Simulation summary

| Crystal | Space group | Case | Functional | Remark | Result |
|---|---|---|---|---|---|
| (11-20)-oriented Pt6Ba2GeAs surface | R-3m, rhombohedral | 10.0 Å film | r2SCAN meta-GGA | - | avg. NN distance rNN 2.601 Å; film thickness (nucleus to nucleus) 9.144 Å; shortest interatomic distance 2.422 Å |
| NiPd4 | - | slab cut parallel to the (001) plane, about 9 Å thick ({100} on the underlying cubic axes), with Li for the outermost Pd | DFT (PBEsol) | - | avg. NN distance rNN 2.574 Å; vertical height h between the lowest and highest atoms 6.876 Å; substituent–host nearest-neighbor distance in the film 2.571 Å |
| (010)-oriented Ga2Ag7Au2 surface | C2/m, monoclinic | 8.0 Å film | r2SCAN meta-GGA | - | avg. NN distance rNN 2.623 Å; film thickness (nucleus to nucleus) 7.254 Å; shortest interatomic distance 2.528 Å |
| (010)-oriented TiZrSiGe surface | Pm, monoclinic | 12.9 Å film | r2SCAN meta-GGA | - | avg. NN distance rNN 2.561 Å; film thickness (nucleus to nucleus) 11.44 Å; shortest interatomic distance 2.451 Å |
| MoCoSi | F-43m | (110) surface, 5.8 Å film | DFT (PBEsol) | - | avg. NN distance rNN 2.306 Å; film thickness (nucleus to nucleus) 4.018 Å; shortest interatomic distance 2.236 Å |
| TaW2Mo4 | Cm | (010) surface, 6.3 Å film | r2SCAN meta-GGA | - | avg. NN distance rNN 2.526 Å; film thickness (nucleus to nucleus) 4.886 Å; shortest interatomic distance 2.454 Å |
| Mg2CdZnSe4 | Cm | (010) surface, 4.2 Å film | HSE06 hybrid DFT | - | avg. NN distance rNN 2.456 Å; film thickness (nucleus to nucleus) 2.951 Å; shortest interatomic distance 2.390 Å |
| (110)-oriented PtSnGe surface | F-43m, cubic | 6.6 Å film | r2SCAN meta-GGA | - | avg. NN distance rNN 2.615 Å; film thickness (nucleus to nucleus) 4.785 Å; shortest interatomic distance 2.504 Å |
| (001)-oriented Al8Ir2W surface | Immm, orthorhombic | 5.5 Å film | r2SCAN meta-GGA | - | avg. NN distance rNN 2.542 Å; film thickness (nucleus to nucleus) 3.984 Å; shortest interatomic distance 2.462 Å |
| (110)-oriented Zn5Ni4Ir surface | P4/mmm, tetragonal | 8.3 Å film | DFT (PBEsol) | - | avg. NN distance rNN 2.468 Å; film thickness (nucleus to nucleus) 6.680 Å; shortest interatomic distance 2.424 Å |
| (110)-oriented MoWGe4 surface | P4/mmm, tetragonal | 11.7 Å film | r2SCAN meta-GGA | - | avg. NN distance rNN 2.587 Å; film thickness (nucleus to nucleus) 9.597 Å; shortest interatomic distance 2.544 Å |
| (100)-oriented Ga3PtSr surface | I4mm, tetragonal | 8.7 Å film | r2SCAN meta-GGA | - | avg. NN distance rNN 2.661 Å; film thickness (nucleus to nucleus) 6.814 Å; shortest interatomic distance 2.480 Å |
| LiUO3 | R3c | (11-20) surface, 5.4 Å film | DFT (PBEsol) | - | avg. NN distance rNN 1.964 Å; film thickness (nucleus to nucleus) 4.236 Å; shortest interatomic distance 1.896 Å |
| (100)-oriented AlGaIn3Sb5 surface | Imm2, orthorhombic | 4.5 Å film | HSE06 hybrid DFT | - | avg. NN distance rNN 2.697 Å; film thickness (nucleus to nucleus) 3.281 Å; shortest interatomic distance 2.614 Å |
| CaYSe2F | P4/nmm | (100) surface, 7.9 Å film | r2SCAN meta-GGA | - | avg. NN distance rNN 2.519 Å; film thickness (nucleus to nucleus) 6.681 Å; shortest interatomic distance 2.183 Å |
| (010)-oriented NbYO4 surface | P2/c, monoclinic | 16.2 Å film | DFT (PBEsol) | - | avg. NN distance rNN 1.941 Å; film thickness (nucleus to nucleus) 15.45 Å; shortest interatomic distance 1.833 Å |
| (001)-oriented InPt3Rh surface | Cmcm, orthorhombic | 5.9 Å film | r2SCAN meta-GGA | - | avg. NN distance rNN 2.734 Å; film thickness (nucleus to nucleus) 4.413 Å; shortest interatomic distance 2.705 Å |
| Sc4C2SSe | P-6m2 | (11-20) surface, 5.2 Å film | r2SCAN meta-GGA | - | avg. NN distance rNN 2.281 Å; film thickness (nucleus to nucleus) 4.495 Å; shortest interatomic distance 2.127 Å |
| Hf8Sn | I4/mmm | (100) surface, 9.5 Å film | r2SCAN meta-GGA | - | avg. NN distance rNN 3.045 Å; film thickness (nucleus to nucleus) 7.754 Å; shortest interatomic distance 2.991 Å |
| (100)-oriented FeCrV surface | P4/nmm, tetragonal | 7.1 Å film | DFT (PBEsol) | doubtful | avg. NN distance rNN 2.390 Å; film thickness (nucleus to nucleus) 5.605 Å; shortest interatomic distance 2.338 Å |
| (101)-oriented Ru5Zr4Y surface | P4/mmm, tetragonal | 9.6 Å film | r2SCAN meta-GGA | - | avg. NN distance rNN 2.654 Å; film thickness (nucleus to nucleus) 8.642 Å; shortest interatomic distance 2.522 Å |
| (11-20)-oriented HoRbS2 surface | R-3m, rhombohedral | 4.0 Å film | DFT (PBEsol) | not the ground state | avg. NN distance rNN 2.747 Å; film thickness (nucleus to nucleus) 2.543 Å; shortest interatomic distance 2.560 Å |
| (11-20)-oriented La2CaP surface | R-3m, rhombohedral | 6.0 Å film | r2SCAN meta-GGA | - | avg. NN distance rNN 3.045 Å; film thickness (nucleus to nucleus) 4.226 Å; shortest interatomic distance 2.791 Å |
| CdZn4S4Se | I-4m2 | (100) surface, 5.8 Å film | HSE06 hybrid DFT | - | avg. NN distance rNN 2.337 Å; film thickness (nucleus to nucleus) 4.307 Å; shortest interatomic distance 2.281 Å |